- Ru3Cu5Ni4 in #156: DFT (r2SCAN) mean atomic volume 12.0 Å³/atom
- ZnTi2N MAX phase: vdW-DF DOS within ~0.2 eV of EF 0.591 states/eV per atom
- Co3Cd2 in P4/mmm: MGGAC DOS within ~0.2 eV of EF 0.482 states/eV per atom, near-EF spin polarization -36.08 %, highest spin moment of any atom 2.140 Bohr magnetons
- In3Ga5P6As2 in R3m: PET-OMAD-S (machine-learned potential) lowest zone-centre optic mode frequency (negative when imaginary) 28.27 cm^-1